Simulation summary

Ba3SrPd4Te4 [C2] by optB88-vdW (remark: doubtful: it includes the strain energy of another functional's geometry) → mixing enthalpy with respect to I41md BaPdTe and I41md SrPdTe 4.984 meV atom⁻¹